compound  symmetry  method  result
Hg2AuGaTe4 (001) surface  I-42m  r²SCAN+rVV10  surface energy 0.26 J/m2
Ni2Pd11Sn3  P4/mmm  PBEsol  rigidity modulus 58 GPa; modulus of elasticity 157 GPa